PBEsol predicts that the band of the C-H stretch of CH bonded to two C and Ru (5 modes per cell) at the reacting site after the step RuCp2 → Ru(C5H5)* + C5H5* on Ir(111), with a quarter layer of O in fcc hollows (2×2) (1.0 nm² cell) (remark: such values missed their lab check in r2SCAN+rVV10; the product may have lower forms) has an intensity-weighted mean harmonic frequency of 3159 cm⁻¹.
HSE06 ΔSCF on r2SCAN geometries gives an O atom (of a hydroxyl; neighbours In at 2.01 Å (which has 5 O), In at 2.16 Å (6 O), In at 2.49 Å (5 O); H at 1.043 Å; 1.04 Å from the defect) at interstitial H (charge +1; as a hydroxyl; nearest metals In at 2.5 Å, In at 2.6 Å, In at 2.6 Å, In at 2.7 Å and In at 3.2 Å) in amorphous InGaZnO_x (In/Ga/Zn molar ratio 10/1/1) (remark: a learned potential made the glass; without the cell's charged background, about 0.2 eV higher per unit of positive charge) an O 1s BE shift vs. mean O BE of the defect-free film of 1.30 eV.
HSE06 on r2SCAN geometries predicts that an In atom (bonded to 6 O; 3.31 Å from the defect) at an O vacancy holding one H (charge +1; as H on metal; the missing O was bonded to 1 In and 2 Ga; nearest metals Ga at 1.8 Å, Ga at 2.0 Å, In at 2.6 Å, In at 3.3 Å and In at 3.3 Å) in amorphous In-Ga oxide (In:Ga = 2:1) (remark: such values missed their lab check, which had only other elements; a learned potential made the glass) has a ¹¹⁵In quadrupolar coupling constant C_Q of 125 MHz.
RPBE gives Cu at the Σ3 (112)[1-10] symmetric tilt grain boundary in bcc Ta (one solute atom per 0.80 nm²) (remark: the same calculation in r2SCAN missed its lab check) an impurity segregation energy from substitutional solution in bulk tantalum, energetically most favourable site (negative if bound) of -0.07 eV.
DD-PBE0 on r2SCAN+rVV10 geometries predicts that orthorhombic Sr₅Hf₄O₁₃ (space group Cmc2₁, no. 36) has a calculated E_gap of 6.43 eV.
HSE06 on r2SCAN geometries predicts that an H atom (of a hydroxyl; nearest O at 0.972 and 2.21 Å; its O has In at 2.15 Å (which has 6 O), In at 2.36 Å (6 O), In at 2.47 Å (6 O)) at interstitial H (charge -1; as a hydroxyl; nearest metals In at 2.7 Å, In at 2.9 Å, Ga at 3.1 Å, Ga at 3.2 Å and In at 3.2 Å) in amorphous In-Ga-Zn oxide (In:Ga:Zn = 1:2:1) (remark: such values missed their lab check, which had only other elements; a learned potential made the glass; metals trap two of the electrons, and in HSE06 such forms are almost never as stable as charge +1; includes a lasting rearrangement of the glass) has a quadrupolar coupling C_Q(²H) of 0.280 MHz and an electric-field-gradient (EFG) asymmetry η of 0.00.
PBEsol gives Ar grain-boundary diffusion in fcc Rh along the Σ5 (210)[001] symmetric tilt boundary (remark: the same calculation in r2SCAN missed its lab check; may depend on the cell's width) an activation energy difference relative to bulk diffusion, along the easiest direction of -0.78 eV and a segregation-corrected activation energy difference, Qgb + E_seg − Q_bulk (easiest direction) of -2.87 eV.
ωB97X-D3(BJ) predicts that the reaction Rh(C5H5)(cod) + PH₃ → Rh(PH₂)(cod) + C5H6 in the gas phase (cod: 1,5-cyclooctadiene) has a Rh–C interatomic distance for the bond that reacts in the first reactant of 2.22 Å, a Mayer bond order of the reacting Rh-C bond in the first reactant of 1.81, a q(Rh) (Hirshfeld, reactant 1) of 0.35 e, a r(H-P) for the reacting bond of reactant 2 of 1.42 Å and a Mayer bond order in reactant 2 of the H–P bond involved in the reaction of 0.98.
r2SCAN with a full core hole gives an O atom (neighbours Ga at 1.83 Å (which has 4 O), Zn at 1.91 Å (4 O), Zn at 1.97 Å (4 O); 2.53 Å from the defect) at an O vacancy (charge 0; the missing O was bonded to 2 In and 2 Zn; nearest metals In at 1.6 Å, In at 1.9 Å, Zn at 2.4 Å, Zn at 3.1 Å and Ga at 3.6 Å) in low-density amorphous InGaZnO₄ (5.53 g/cm³) (remark: such values missed their lab check; a learned potential made the glass) an O K-edge NEXAFS onset shift referenced to the same atom without the defect of -0.42 eV and an O K-edge absorption centroid shift relative to the same atom without the defect of -0.26 eV.
r2SCAN on r2SCAN+rVV10 geometries gives 2H-phase WSe₂ (P63/mmc) with 2.08% F-for-Se substitution (dopant concentration 6.7×10²⁰ cm⁻³) (bulk vdW solid, neutral dopant array, undoped-host lattice parameters from r2SCAN+rVV10, site point group m, SOC off) (remark: not checked against measurements; another form is close in energy, and other methods may prefer it) a CB velocity ratio (doped/undoped, corrected for zone folding, at the EF expected for 1 e⁻ per dopant) of 0.89, a conduction-band unfolding weight at the nominal Fermi energy for one electron per impurity of 82 %, a F character of the conduction band at the Fermi level corresponding to one electron per dopant of 1.0 % and a fraction of the conduction band on the replaced host atom prior to doping, at the filling level for one electron per dopant of 0.5 %.
rev-vdW-DF2 gives the band of the O-H stretch of OH bonded to Hf and Si (one mode per cell) at the reacting site before the step O-H* + O-HfCl3* → (O)2HfCl2* + HCl (earlier: HfCl4 binds at O-H and loses Cl as HCl) on Si(100)-(2×1), with one OH and one H on each dimer, and every OH on the same side of the row (1.2 nm² cell) an ω_harm of 3577 cm⁻¹.
rev-vdW-DF2 predicts that Al(dmap)I2 adsorbed on Al/Cu-terminated η2-CuAl(001) (axes b < c < a) (dmap: 1-dimethylamino-2-propoxide) (remark: some starts fell apart, so it may be short-lived) has a shortest Al-Cu distance (adsorbate Al, surface Cu) of 2.35 Å, a shortest Al(adsorbate)–Al(surface) bond length of 2.84 Å, a shortest O-Al distance (adsorbate O, surface Al) of 1.92 Å, a shortest N-Al distance (adsorbate N, surface Al) of 2.19 Å, a shortest I-Al distance (adsorbate I, surface Al) of 2.81 Å and a longest C-C bond length in the adsorbate of 1.53 Å.